Simulation summary

* CdBrCl2 in No. 2: r2SCAN+SOC valence-band spin splitting 0.00 meV, linear-in-k valence-band spin-splitting parameter 0.00 eV Å, SOC-induced conduction-band spin splitting 0.00 meV, CB spin-splitting coefficient α 0.00 eV Å
* BaAgTaSe4 in P21/m: r2SCAN+SOC valence-band spin splitting 0.00 meV, linear-in-k valence-band spin-splitting parameter 0.00 eV Å, SOC-induced conduction-band spin splitting 0.00 meV, CB spin-splitting coefficient α 0.00 eV Å
* anhydrous sodium thiosulfate (Na2S2O3) in No. 14: r2SCAN+SOC valence-band spin splitting 0.00 meV, linear-in-k valence-band spin-splitting parameter 0.00 eV Å, SOC-induced conduction-band spin splitting 0.00 meV, CB spin-splitting coefficient α 0.00 eV Å
* PbAsO2Cl in No. 19: r2SCAN+SOC valence-band spin splitting 0.00 meV, SOC-induced conduction-band spin splitting 140 meV, CB spin-splitting coefficient α 0.72 eV Å
* Ba2InAlO5 in No. 74: r2SCAN+SOC valence-band spin splitting 0.00 meV, linear-in-k valence-band spin-splitting parameter 0.00 eV Å, SOC-induced conduction-band spin splitting 0.00 meV, CB spin-splitting coefficient α 0.00 eV Å
* BaGaF5 in No. 15: r2SCAN+SOC valence-band spin splitting 0.00 meV, linear-in-k valence-band spin-splitting parameter 0.00 eV Å, SOC-induced conduction-band spin splitting 0.00 meV, CB spin-splitting coefficient α 0.00 eV Å
* antimony(III) oxide fluoride (SbOF) in No. 11: r2SCAN+SOC valence-band spin splitting 0.00 meV, linear-in-k valence-band spin-splitting parameter 0.00 eV Å, SOC-induced conduction-band spin splitting 0.00 meV, CB spin-splitting coefficient α 0.00 eV Å
* BaP4O11 in No. 14: r2SCAN+SOC valence-band spin splitting 0.00 meV, linear-in-k valence-band spin-splitting parameter 0.00 eV Å, SOC-induced conduction-band spin splitting 0.00 meV, CB spin-splitting coefficient α 0.00 eV Å
* PtSn3S8 in R-3m: r2SCAN+SOC valence-band spin splitting 0.00 meV, linear-in-k valence-band spin-splitting parameter 0.00 eV Å, SOC-induced conduction-band spin splitting 0.00 meV, CB spin-splitting coefficient α 0.00 eV Å
* Ba2CuAgAs2 in P-6m2: r2SCAN+SOC valence-band spin splitting 0.00 meV, SOC-induced conduction-band spin splitting 0.00 meV
* BP4S3Br3 in P21/m: r2SCAN+SOC valence-band spin splitting 0.00 meV, linear-in-k valence-band spin-splitting parameter 0.00 eV Å, SOC-induced conduction-band spin splitting 0.00 meV, CB spin-splitting coefficient α 0.00 eV Å
* gamma-Zn3(PO4)2 in P21/c: r2SCAN+SOC valence-band spin splitting 0.00 meV, linear-in-k valence-band spin-splitting parameter 0.00 eV Å, SOC-induced conduction-band spin splitting 0.00 meV, CB spin-splitting coefficient α 0.00 eV Å
* Na3LiNp2N6 in C2/m: r2SCAN+SOC valence-band spin splitting 0.00 meV, linear-in-k valence-band spin-splitting parameter 0.00 eV Å, SOC-induced conduction-band spin splitting 0.00 meV, CB spin-splitting coefficient α 0.00 eV Å
* InAlSe3 in No. 36: r2SCAN+SOC valence-band spin splitting 75 meV, SOC-induced conduction-band spin splitting 0.00 meV, CB spin-splitting coefficient α 0.11 eV Å
* Rb2Ca(CO3)2 in No. 166: r2SCAN+SOC valence-band spin splitting 0.00 meV, linear-in-k valence-band spin-splitting parameter 0.00 eV Å, SOC-induced conduction-band spin splitting 0.00 meV, CB spin-splitting coefficient α 0.00 eV Å
* Na2InF5 in No. 63: r2SCAN+SOC valence-band spin splitting 0.00 meV, linear-in-k valence-band spin-splitting parameter 0.00 eV Å, SOC-induced conduction-band spin splitting 0.00 meV, CB spin-splitting coefficient α 0.00 eV Å
* PbBiO2Br in Cmcm: r2SCAN+SOC valence-band spin splitting 0.00 meV, linear-in-k valence-band spin-splitting parameter 0.00 eV Å, SOC-induced conduction-band spin splitting 0.00 meV, CB spin-splitting coefficient α 0.00 eV Å
* C15H11BrN2O in No. 2: r2SCAN+SOC valence-band spin splitting 0.00 meV, linear-in-k valence-band spin-splitting parameter 0.00 eV Å, SOC-induced conduction-band spin splitting 0.00 meV, CB spin-splitting coefficient α 0.00 eV Å
* barylite-1O (BaBe2Si2O7): r2SCAN+SOC valence-band spin splitting 0.00 meV, SOC-induced conduction-band spin splitting 0.00 meV
* KMgCl3·6H2O in C2/c: r2SCAN+SOC valence-band spin splitting 0.00 meV, linear-in-k valence-band spin-splitting parameter 0.00 eV Å, SOC-induced conduction-band spin splitting 0.00 meV, CB spin-splitting coefficient α 0.00 eV Å
* NaHg2InS4 in No. 121: r2SCAN+SOC valence-band spin splitting 0.00 meV, linear-in-k valence-band spin-splitting parameter 0.10 eV Å, SOC-induced conduction-band spin splitting 0.00 meV, CB spin-splitting coefficient α 0.23 eV Å
* GaSiTe3 in No. 12: r2SCAN+SOC valence-band spin splitting 0.00 meV, linear-in-k valence-band spin-splitting parameter 0.00 eV Å, SOC-induced conduction-band spin splitting 0.00 meV, CB spin-splitting coefficient α 0.00 eV Å
* Ca2La3Sb3O14 in R-3m: r2SCAN+SOC valence-band spin splitting 0.00 meV, linear-in-k valence-band spin-splitting parameter 0.00 eV Å, SOC-induced conduction-band spin splitting 0.00 meV, CB spin-splitting coefficient α 0.00 eV Å
* C6H8IN3O2 in No. 2: r2SCAN+SOC valence-band spin splitting 0.00 meV, linear-in-k valence-band spin-splitting parameter 0.00 eV Å, SOC-induced conduction-band spin splitting 0.00 meV, CB spin-splitting coefficient α 0.00 eV Å